We ran r2SCAN on the Σ61 (11 1 0)[001] symmetric tilt grain boundary in bcc Ta and found that its min. Ta-Ta interatomic distance, d_min is 2.64 Å.